Calculated properties

Task: estimate the AM05 result for TlInAl2Po4 in P4/nbm (remark: doubtful: it includes the strain energy of another functional's geometry).
Answer: formation energy -0.19 eV per atom

Q: What does DFT-HSE06 give for Al3As8Ga5 in R3m (R3m order with 38% unlike pairs)?
A: The formation energy is -0.53 eV per atom.

Task: estimate the DFT-r2SCAN result for Cd2FePt3 in P4/mmm.
Answer: formation energy -0.38 eV per atom

Q: What does DFT-PBEsol give for AgGaO4Zn2 in Aem2 (remark: doubtful: it relaxed to a cell whose proportions differ from the given one's by over 8%)?
A: The formation energy is -1.29 eV per atom.